Crystal	Space group	Case	Functional	Remark	Result
silicon	No. 227	recoiling Si atom, bonded to 4 Si, 144-atom cell at 0 K, kicked along [0.03 -1 0.37], 43° from pointing at a bonded neighbour, on a line that passes 1.2 Å from the Si atom 4.3 Å ahead, one trajectory after a recoil of 15.7 eV	r2SCAN molecular dynamics	-	kinetic energy of the primary knock-on atom at 3.26 fs 14.94 eV; kinetic energy of the primary knock-on atom at 5.51 fs 13.67 eV; kinetic energy of the primary knock-on atom at 7.86 fs 12.00 eV; kinetic energy of the primary knock-on atom at 11.73 fs 9.65 eV; kinetic energy of the primary knock-on atom at 17.46 fs 8.18 eV; kinetic energy of the primary knock-on atom at 25.22 fs 6.74 eV
alumina	-	recoiling O atom, corundum structure, bonded to 4 Al, 190-atom cell at 0 K, kicked about 3° off [-1010], 48° from pointing at a bonded neighbour, on a line that passes 0.1 Å from the O atom 2.5 Å ahead, one trajectory after a recoil of 22.6 eV	r2SCAN molecular dynamics	-	kinetic energy of the primary knock-on atom at 2.73 fs 20.55 eV; kinetic energy of the primary knock-on atom at 4.1 fs 17.93 eV; kinetic energy of the primary knock-on atom at 5.51 fs 14.44 eV; kinetic energy of the primary knock-on atom at 8.67 fs 7.69 eV; kinetic energy of the primary knock-on atom at 12.81 fs 3.80 eV; kinetic energy of the primary knock-on atom at 19.51 fs 1.14 eV
silicon carbide	No. 186	recoiling C atom, 4H polytype, on one of the polytype's inequivalent sites, bonded to 4 Si, 192-atom cell at 0 K, kicked along [-0.03 -0.97 1 0.8], 57° from pointing at a bonded neighbour, on a line that passes 1.6 Å from the Si atom 4.1 Å ahead, one trajectory after a recoil of 22.6 eV	r2SCAN molecular dynamics	-	kinetic energy of the primary knock-on atom at 2.36 fs 20.51 eV; kinetic energy of the primary knock-on atom at 3.55 fs 18.52 eV; kinetic energy of the primary knock-on atom at 4.78 fs 16.48 eV; kinetic energy of the primary knock-on atom at 7.43 fs 13.26 eV; kinetic energy of the primary knock-on atom at 11.18 fs 10.07 eV; kinetic energy of the primary knock-on atom at 16.42 fs 6.36 eV
silica	-	recoiling Si atom, α-quartz structure, bonded to 4 O, 180-atom cell at 0 K, kicked about 3° off the line of one of its bonds, away from that neighbour, 66° from pointing at a bonded neighbour, 68° from the c axis, on a line that passes 1.4 Å from the Si atom 4.7 Å ahead, one trajectory after a recoil of 39.1 eV	r2SCAN molecular dynamics	-	kinetic energy of the primary knock-on atom at 37.21 fs 3.45 eV; kinetic energy of the primary knock-on atom at 55.77 fs 2.30 eV; kinetic energy of the primary knock-on atom at 81.69 fs 0.45 eV; kinetic energy of the primary knock-on atom at 123.84 fs 0.18 eV; kinetic energy of the primary knock-on atom at 186.12 fs 0.33 eV; kinetic energy of the primary knock-on atom at 276.51 fs 0.14 eV
hafnium oxide	-	recoiling O atom, monoclinic baddeleyite structure, axes a < b < c, β = 99°, bonded to 4 Hf, 192-atom cell at 0 K, kicked along [0.99 -1 -0.94], 71° from pointing at a bonded neighbour, on a line that passes 0.1 Å from the O atom 3.6 Å ahead, one trajectory after a recoil of 14.3 eV	r2SCAN molecular dynamics	may be off, as a trajectory didn't conserve energy well	kinetic energy of the primary knock-on atom at 313.74 fs 0.12 eV; kinetic energy of the primary knock-on atom at 467.49 fs 0.07 eV; kinetic energy of the primary knock-on atom at 703.73 fs 0.03 eV
Ge	Fd-3m	recoiling Ge atom, bonded to 4 Ge, 144-atom cell at 0 K, kicked about 3° off [110], 37° from pointing at a bonded neighbour, on a line that passes 0.2 Å from the Ge atom 4.0 Å ahead, one trajectory after a recoil of 32.6 eV	r2SCAN molecular dynamics	-	kinetic energy of the primary knock-on atom at 59.76 fs 10.13 eV; kinetic energy of the primary knock-on atom at 88.85 fs 8.14 eV; kinetic energy of the primary knock-on atom at 135.23 fs 0.06 eV; kinetic energy of the primary knock-on atom at 197.81 fs 0.02 eV; kinetic energy of the primary knock-on atom at 296.34 fs 1.26 eV; kinetic energy of the primary knock-on atom at 448.29 fs 0.18 eV
ordered Si0.5Ge0.5	No. 216	recoiling Ge atom, bonded to 4 Si, 144-atom cell at 0 K, kicked about 3° off [111], 68° from pointing at a bonded neighbour, on a line that passes 2.1 Å from the Si atom 4.1 Å ahead, one trajectory after a recoil of 13.1 eV	r2SCAN molecular dynamics	-	kinetic energy of the primary knock-on atom at 6.85 fs 12.41 eV; kinetic energy of the primary knock-on atom at 8.8 fs 12.08 eV; kinetic energy of the primary knock-on atom at 12.8 fs 11.40 eV; kinetic energy of the primary knock-on atom at 19.03 fs 10.41 eV; kinetic energy of the primary knock-on atom at 27.81 fs 9.02 eV; kinetic energy of the primary knock-on atom at 39.89 fs 6.83 eV
silicon nitride	-	recoiling Si atom, β-Si3N4 structure, bonded to 4 N, 182-atom cell at 0 K, kicked about 3° off the line of one of its bonds, away from that neighbour, 68° from pointing at a bonded neighbour, 87° from the c axis, on a line that passes 1.4 Å from the N atom 4.8 Å ahead, one trajectory after a recoil of 39.1 eV	r2SCAN molecular dynamics	-	kinetic energy of the primary knock-on atom at 3.43 fs 36.43 eV; kinetic energy of the primary knock-on atom at 4.82 fs 35.11 eV; kinetic energy of the primary knock-on atom at 7.68 fs 32.88 eV; kinetic energy of the primary knock-on atom at 11.39 fs 29.64 eV; kinetic energy of the primary knock-on atom at 16.1 fs 25.04 eV; kinetic energy of the primary knock-on atom at 24.9 fs 17.08 eV
magnesium oxide	No. 225	recoiling Mg atom, bonded to 6 O, 184-atom cell at 0 K, kicked along [0.39 -0.47 -1], 32° from pointing at a bonded neighbour, on a line that passes 1.1 Å from the O atom 1.8 Å ahead, one trajectory after a recoil of 61.6 eV	r2SCAN molecular dynamics	-	kinetic energy of the primary knock-on atom at 33.99 fs 1.29 eV; kinetic energy of the primary knock-on atom at 50.71 fs 0.59 eV; kinetic energy of the primary knock-on atom at 78.89 fs 0.70 eV; kinetic energy of the primary knock-on atom at 114.62 fs 0.19 eV; kinetic energy of the primary knock-on atom at 173.06 fs 0.27 eV; kinetic energy of the primary knock-on atom at 256.71 fs 0.75 eV
aluminum nitride	No. 186	recoiling Al atom, wurtzite structure, bonded to 4 N, 192-atom cell at 0 K, kicked along [-0.7 1 -0.3 0.12], 50° from pointing at a bonded neighbour, on a line that passes 0.8 Å from the Al atom 3.0 Å ahead, one trajectory after a recoil of 39.1 eV	r2SCAN molecular dynamics	-	kinetic energy of the primary knock-on atom at 3.36 fs 36.34 eV; kinetic energy of the primary knock-on atom at 4.72 fs 34.24 eV; kinetic energy of the primary knock-on atom at 7.54 fs 29.74 eV; kinetic energy of the primary knock-on atom at 10.54 fs 24.04 eV; kinetic energy of the primary knock-on atom at 16.61 fs 13.83 eV; kinetic energy of the primary knock-on atom at 24.52 fs 7.91 eV
carbon	No. 227	recoiling C atom, bonded to 4 C, 184-atom cell at 0 K, kicked along [-1 0.19 0], 47° from pointing at a bonded neighbour, on a line that passes 0.7 Å from the C atom 3.5 Å ahead, one trajectory after a recoil of 35.7 eV	r2SCAN molecular dynamics	-	kinetic energy of the primary knock-on atom at 2.41 fs 29.27 eV; kinetic energy of the primary knock-on atom at 3.47 fs 24.73 eV; kinetic energy of the primary knock-on atom at 5.24 fs 19.16 eV; kinetic energy of the primary knock-on atom at 7.22 fs 15.79 eV; kinetic energy of the primary knock-on atom at 11.22 fs 6.42 eV; kinetic energy of the primary knock-on atom at 16.85 fs 0.69 eV